Calculations on a neutral Pt vacancy (site 2 of 4) in trigonal VPt$_{4}$SSe$_{9}$ (P3m1, #156) (cell size N$_{atoms}$ = 45) with r²SCAN+D3(BJ) yield an average outward movement of the atoms coordinating the defect site of 0.037 angstrom and a largest displacement of a host atom of 0.295 angstrom.

Calculations on a Hf dopant on a Ta site (site 1 of 2) in trigonal Ta$_{2}$WMoC$_{4}$ (P3m1, #156) (1 in every 8 substituted) with vdW-DF3-opt2 yield a DOS near E$_{F}$ (about ±0.4 eV) of 0.508 states/eV per atom.

With HSE06 hybrid DFT, we obtain for cubic MgScPtAu (F$\bar{4}$3m, #216) a computed bandgap of 0.00 eV.

Calculations on the (10-11) surface of HgAs2 (P-3m1) (5.6 Å film) with DFT-LDA (remark: doubtful: it includes the strain energy of another functional's geometry) yield a surface formation energy of 0.55 J m⁻².

Calculations on a Pb dopant on a Ru site in B2 TiRu (25% Pb-doped) with HSE06 hybrid DFT yield a DOS near E$_{F}$ (about ±0.4 eV) of 0.636 states/eV per atom.

Calculations on NbO2 (Cmcm) with DFT (PBEsol) (remark: doubtful: two programs disagree under PBEsol) yield an enthalpy of formation of -2.45 eV/atom. When NbO2 (I41/a) is measured, the formation enthalpy is -796.2 kJ/mol (298 K).

Calculations on the (100) surface of orthorhombic MnCo (Pmma, #51) (11.6 Å thick film) with r2SCAN meta-GGA yield a DOS near E$_{F}$ (about ±0.2 eV) of 1.160 states/eV per atom.

With r2SCAN meta-GGA, we obtain for neutral interstitial Ca in filled skutterudite CaFe$_{4}$Sb$_{12}$ (cell size N$_{atoms}$ = 34) (remark: doubtful) a DOS near E$_{F}$ (about ±0.4 eV) of 0.372 states/eV per atom, a spin polarization P close to the Fermi level of 7.44 %, a total spin moment m$_{s}$ of the cell of 0.769 Bohr magnetons and a highest spin moment of any atom of 1.164 Bohr magnetons.